First-principles data

| compound | space group | case | method | result |
|---|---|---|---|---|
| Pt2AuCu2 | C2/m | - | rev-vdW-DF2 | electronic density of states near the Fermi level (within about 0.4 eV) 0.705 states/eV per atom |
| vanadium diselenide (VSe2) | P6_3/mmc | on the lattice of VS2 | r²SCAN+D3(BJ) | electronic density of states near the Fermi level (within about 0.2 eV) 0.182 states/eV per atom; DOS spin polarization near EF -20.12 %; maximum site-projected spin moment 0.932 Bohr magnetons |